{"compound": "Ge2Ir", "space_group": "Fm-3m, No. 225", "method": "PBEsol", "C44 [GPa]": 28.14, "νH": 0.423, "longitudinal acoustic velocity (polycrystalline average) [km s⁻¹]": 4.194, "polycrystalline transverse sound velocity [km s⁻¹]": 1.535, "Debye characteristic temperature from elastic data [K]": 201.1}